Mo_Ni at the CSL interface between NiAl(110) and bcc Ta(110), area per solute 0.70 nm², surface cell ratio 2:3, relative rotation 0°, residual Ta strain 0.1% / 0.1% by r²SCAN (remark: not checked against measurements; an idealized interface, with no sites tried inside the Ta; the conductor would break within itself first) -> free-surface segregation energy from a substitutional site in bulk NiAl (negative if bound), solute on the NiAl fracture surface -0.10 eV
Ti incorporated on an interfacial Ni lattice site in a commensurate NiAl(110)/Ru(0001) heterostructure, area per solute 0.93 nm², surface cell ratio 8:15, relative rotation 30°, residual Ru strain -0.2% / -2.2% by r²SCAN (remark: not checked against measurements; an idealized interface, with no sites tried inside the Ru; the conductor would break within itself first) -> free-surface segregation energy from a substitutional site in bulk NiAl (negative if bound), solute on the NiAl fracture surface -1.01 eV